Calculations on the reaction Ru(acac)3 → Ru(acac)2* + acac* (Ru(acac)3 = tris(acetylacetonato)ruthenium) on bare Co(0001) (1.47 nm² cell) with rev-vdW-DF2//r2SCAN+rVV10 (remark: not checked against measurements) yield a ΔE_r for forming the adsorbed products from the non-interacting reactants, with the surface annealed of -2.81 eV.
With r2SCAN+rVV10, we obtain for tricarbonyl(trimethylenemethane)ruthenium adsorbed on a full inhibitor layer of imidazole (bound by imidazole → C3H3N2* + ½ H2; 3.9 per nm²), less one molecule per cell, on clean (100)-oriented TiN surface (simulation cell cross-section 1.78 nm²) a shortest O–Ti distance between the molecule and the surface (O in the molecule, Ti in the surface) of 2.28 Å, a precursor Ru height relative to the top of the undisturbed layer (highest heavy atom) of -0.2 Å and a net Bader charge of the adsorbed molecule of -0.02 e.
Calculations on Mo(CO)6 adsorbed on α-cristobalite SiO2(101) (Si-H coverage 4.9 nm⁻²) (simulation cell cross-section 1.63 nm²) with r2SCAN+rVV10 yield a shortest O–Si distance between the molecule and the surface (O in the molecule, Si in the surface) of 3.43 Å and a net Bader charge of the adsorbed molecule of -0.02 e.
With transition-state theory on optB88-vdW//r2SCAN+rVV10, we obtain for (dimethylamino)trimethylsilane adsorbed on θ-TaN(0001) with every next-layer N site taken by NH (simulation cell cross-section 0.89 nm²) (remark: not checked against measurements; a structure isn't fully relaxed; its electronic state is in doubt) an Arrhenius desorption activation energy of the intact molecule at 250 °C of 0.67 eV, a log10(k_des/s⁻¹) for molecular desorption at 150 °C of 9.5, a log10(k_des/s⁻¹) for molecular desorption at 250 °C of 11.0, a log10(k_des/s⁻¹) for molecular desorption at 350 °C of 12.0 and a log10(k_des/s⁻¹) for molecular desorption at 450 °C of 12.7.
Calculations on tricarbonyl(1,3-cyclohexadiene)ruthenium adsorbed on a full inhibitor layer of acetic acid (bound by AcOH + NH2* → C2H3O2* + NH3; 4.3 per nm²) on amorphous Si3N4 with surface densities of 4.3 NH2 and 4.3 NH per nm² (simulation cell cross-section 1.16 nm²) with rev-vdW-DF2//r2SCAN+rVV10 (remark: not checked against measurements; one patch of a glass that a learned potential made; the slab has a lower form) yield an energy change on adsorption of the intact molecule (negative if bound) of -0.63 eV.
Calculations on RuO4 adsorbed on a full inhibitor layer of butyl(dimethylamino)dimethylsilane (bound by SiMe2(nBu)(NMe2) → SiC8H20N* + ½ H2; 1.3 per nm²), less one molecule per cell, on bare Cu(111) (1.48 nm² cell) with transition-state theory on r2SCAN+rVV10 (remark: not checked against measurements; a better pose may have been missed; with estimated vibrations) yield an Arrhenius desorption activation energy of the intact molecule at 250 °C of 3.86 eV, a lg(A/s⁻¹) for desorption of the undissociated molecule, T = 250 °C of 17.0, a log10(k_des/s⁻¹) for molecular desorption at 150 °C of -28.9, a log10(k_des/s⁻¹) for molecular desorption at 250 °C of -20.1 and a log10(k_des/s⁻¹) for molecular desorption at 350 °C of -14.2.
With r2SCAN+rVV10, we obtain for the reaction O-H* + Hf(NMe2)4 → O-Hf(NMe2)3* + HNMe2 (Hf(NMe2)4 = tetrakis(dimethylamido)hafnium) at a full inhibitor layer of FC6H4NH2 (bound by FC6H4NH2 + OH* → C6H5NF* + H2O; 3.3 per nm²), less one molecule per cell, on non-crystalline HfO2 with 6.7 surface OH groups per square nanometer (simulation cell cross-section 1.19 nm²) (remark: one patch of a glass that a learned potential made) a QTAIM charge of the reacting O atom at the transition state of -1.38 e, a QTAIM charge of the reacting H atom at the transition state of 0.55 e, a QTAIM charge of the reacting Hf atom at the transition state of 2.43 e and a QTAIM charge of the reacting N atom at the transition state of -1.25 e.
Calculations on (1-ethyl-1,4-cyclohexadiene)(ethylbenzene)ruthenium adsorbed on F-terminated amorphous Al2O3 (7.2 F nm⁻²) (simulation cell cross-section 1.11 nm²) with ωB97M-V//r2SCAN+rVV10 (remark: not checked against measurements; one patch of a glass that a learned potential made; the slab has a lower form) yield an energy change on adsorption of the intact molecule (negative if bound) of -1.53 eV.
With transition-state theory on HSE06-D3(BJ)//r2SCAN+rVV10, we obtain for the reaction Ru(EtCp)(C7H8)* + H2 → RuH(C7H8)* + EtCpH on wurtzite CoO(0001) with 5.7 bridging OH per nm² (a model of cobalt's native oxide), carrying the product of Ru(EtCp)2 → C14H17Ru* + H* (by C-H scission, and then H2O leaves to the gas, taking the surface's OH with it) (1.40 nm² supercell, gas pressure 10 Pa) (remark: not checked against measurements; a higher saddle may lie on the way; a lower path may exist; a spin crossing wasn't calculated; the precursor's own reaction is doubtful) an Arrhenius activation energy for reaction from the adsorbed state (250 °C) of 2.28 eV, a log10 of the surface reaction rate constant relative to the adsorbed state, k in s⁻¹, T = 250 °C of -11.6, a log10(k_rev/s⁻¹) at 250 °C of 4.9 and a log10 of the reaction probability at 250 °C of -24.0.
With transition-state theory on r2SCAN+rVV10, we obtain for the reaction MoCl5 → MoCl4* + Cl* at a full inhibitor layer of butanethiol (bound by BuSH → C4H9S* + ½ H2; 5.0 per nm²), less one molecule per cell, on (110) face of molybdenum with a half monolayer of atomic oxygen adsorbed in threefold hollow positions (2×1 periodicity) (1.82 nm² supercell, gas pressure 10 Pa) (remark: not checked against measurements; an unconfirmed saddle; each molecule is taken to wait as the bound ion; the adsorbed precursor is ionized, so this holds only at about one per cell; the reference layer relaxed to a lower form; with estimated vibrations) an Arrhenius activation energy for reaction from the adsorbed state (400 °C) of 0.21 eV, a log10 of the attempt frequency for reaction from the adsorbed state in s⁻¹ at 400 °C of 12.3, a log10 of the surface reaction rate constant relative to the adsorbed state, k in s⁻¹, T = 400 °C of 10.8 and a log10 of the forward turnover frequency in s⁻¹ at 400 °C, neglecting the reverse reaction of 4.1.
With transition-state theory on HSE06-D3(BJ)//r2SCAN+rVV10, we obtain for the reaction MoH2(C5H5)* + H2 → MoH3* + CpH on Si(100)-(2×1), with one H on each dimer atom, carrying the product of Si-H* + MoCp2H2 → Si-MoH2(C5H5)* + CpH (1.18 nm² supercell, gas pressure 10 Pa) (remark: not checked against measurements; a barrierless path may exist; a higher saddle may lie on the way; the precursor's own reaction is doubtful; the product can fall back, so it assumes a further step that takes 1 s; the saddle covers only part of the step) a log10(net TOF / s⁻¹) at 150 °C, without competing reactions of -15.4, a log10(net TOF / s⁻¹) at 250 °C, without competing reactions of -13.0, a log10(net TOF / s⁻¹) at 350 °C, without competing reactions of -12.6 and a log10(net TOF / s⁻¹) at 450 °C, without competing reactions of -12.4.
Calculations on bis(1-dimethylamino-2-propoxo)nickel adsorbed on clean Ru(0001) surface (simulation cell cross-section 1.57 nm²) with r2SCAN+rVV10 (remark: the adsorbed molecule has a nearly broken bond) yield a shortest Ni–Ru distance between the molecule and the surface (Ni in the molecule, Ru in the surface) of 2.52 Å, a shortest O–Ru distance between the molecule and the surface (O in the molecule, Ru in the surface) of 2.15 Å, a shortest N–Ru distance between the molecule and the surface (N in the molecule, Ru in the surface) of 2.33 Å, a relative lengthening of the molecule's most elongated Ni-N bond upon adsorption of 115 % and a net Bader charge of the adsorbed molecule of -0.36 e.
With transition-state theory on r2SCAN+rVV10, we obtain for the reaction Hf(NMe2)4 → Hf(NMe2)3* + NMe2* (Hf(NMe2)4 = tetrakis(dimethylamido)hafnium) at a full inhibitor layer of aniline (bound by aniline → C6H6N* + ½ H2; 2.7 per nm²), less one molecule per cell, on clean W(110) surface (1.48 nm² supercell, gas pressure 10 Pa) (remark: not checked against measurements; from a constrained structure, not a true saddle; the product can fall back, so it assumes a further step that takes 1 s; with estimated vibrations) a log10(net TOF / s⁻¹) at 150 °C, without competing reactions of -15.4, a log10(net TOF / s⁻¹) at 250 °C, without competing reactions of -16.2 and a log10(net TOF / s⁻¹) at 350 °C, without competing reactions of -16.8.
Calculations on the reaction [C4H9O3P]H* + Ru(EtCp)2 → [C4H9O3P]Ru(EtCp)* + EtCpH (Ru(EtCp)2 = bis(ethylcyclopentadienyl)ruthenium) at a full inhibitor layer of butylphosphonic acid (bound by BuPO3H2 + OH* → PC4H10O3* + H2O; 3.8 per nm²), less one molecule per cell, on disordered RuO2 adlayer on Ru(0001) with surface OH coverage of 3.8 per nm² (model of native RuOx on Ru) (simulation cell cross-section 1.57 nm²) with rev-vdW-DF2//r2SCAN+rVV10 (remark: not checked against measurements; from a constrained structure, not a true saddle; its electronic state is in doubt; one patch of a glass that a learned potential made; the reference layer relaxed to a lower form) yield an apparent activation energy relative to the separated reactants of 1.55 eV and an E_a from the adsorbed state of 2.33 eV.
Calculations on the reaction Ge-H* + Si2H6 → Ge-SiH2(SiH3)* + H2 on H/Ge(100)-(2×1) at one H per dimer atom (1.28 nm² supercell, gas pressure 10 Pa) with transition-state theory on ωB97M-V//r2SCAN+rVV10 (remark: not checked against measurements; other bonds change too) yield a log10 of the desorption rate constant of the gaseous product in s⁻¹ at 250 °C of 12.6.
Calculations on the reaction Ru(EtCp)2 → C14H17Ru* + H* (by C-H scission; Ru(EtCp)2 = bis(ethylcyclopentadienyl)ruthenium) at a full inhibitor layer of (dimethylamino)trimethylsilane (bound by SiMe3(NMe2) → SiC4H12N* + CH3*; 1.1 per nm²) on bare W-terminated (0001) WC (0.88 nm² supercell, gas pressure 10 Pa) with transition-state theory on optB88-vdW//r2SCAN+rVV10 (remark: not checked against measurements; an unconfirmed saddle; assumes that the H is carried off; crowded by its periodic images; with estimated vibrations) yield a log10(net TOF / s⁻¹) at 150 °C, without competing reactions of 4.1, a log10(net TOF / s⁻¹) at 250 °C, without competing reactions of 3.8 and a log10(net TOF / s⁻¹) at 350 °C, without competing reactions of 3.3.